According to HSE06, a defect pair of a vanadium dopant on a Si site and a C vacancy in 4H-SiC (4H polytype, charge -2, spin 1/2, on the hexagonal site of C and the quasi-cubic site of Si, about Cs symmetry, nucleus: Si with 3 C at 1.92 to 1.96 Å and 1 V at 2.58 Å, 2.58 Å from the atom with the most spin, mean of 2 alike) (remark: the isotropic part lacks core polarization) has a principal ²⁹Si hyperfine value (smallest in size) of 93.7 MHz, a principal ²⁹Si hyperfine value (middle in size) of 95.2 MHz and a principal ²⁹Si hyperfine value (largest in size) of 110 MHz.